First-principles data

Calculations on Zr2C in P-3m1 with HSEsol yield a theoretical energy gap of 0.00 eV.

Calculations on Ag on the Cu site in SrCu2B2O6 in I4/mcm (substituted fraction x = 1/8) with HSEsol (remark: not the ground state) yield a theoretical E_LUMO − E_HOMO of 2.288 eV, a total spin moment per cell of 5.997 μ_B and a maximum atom-resolved spin moment of 0.704 μ_B.

Calculations on a neutral missing In atom (site 2 of 7) in In7P3As4 in R3m (42-site supercell, all Δμ = 0 relative to the elemental phases) with r2SCAN+D3(BJ) (remark: doubtful: it includes the strain energy of another functional's geometry) yield a formation enthalpy of 4.14 eV.

Calculations on the (100) CsNaHgTe2 surface in I-4m2 (9.5 Å thick film) with MGGAC yield an E_vac − E_VBM of 4.59 eV.